Mn2OTe in R-3m | DFT (PBEsol) | mean Fermi velocity: 2.329 10⁵ m/s | largest spin moment on one atom: 3.772 μB
defect chalcopyrite ZnGa₂S₄, under biaxial strain of +2% in the (001) plane | DFT (PBE) | calculated band gap: 2.3 eV
antifluorite Mg₂Sn in Fm3̄m | DFT-LDA | longitudinal speed of sound in a polycrystal: 4.935 km/s | transverse speed of sound in a polycrystal: 2.904 km/s | elastic Debye temperature: 327.8 K [measured: Debye temperature = 240 K]
B1 NaH | DFT (PBEsol) | mean electron mass: 0.46 electron masses